{"formula": "SrNbVO6", "sg": "P3", "case": "electrons", "xc": "r2SCAN+SOC", "remark": "The electrons are so heavy that they may hop rather than move in bands, which the calculation assumes", "highest power factor over relaxation time (300 K) [×10¹⁰ W/(m K² s)]": 11, "highest power factor over relaxation time (600 K) [×10¹⁰ W/(m K² s)]": 9.1, "highest power factor over relaxation time (900 K) [×10¹⁰ W/(m K² s)]": 7.4}